First-principles data

| Crystal | Functional | Remark | Bond dissociation energy at 0 K [eV] |
|---|---|---|---|
| gas-phase dissociation P(NEtMe)2(OH) → P(NEtMe)(OH) + NEtMe | B2GP-PLYP-D3(BJ)//ωB97X-D3(BJ) | not checked against measurements | 3.01 |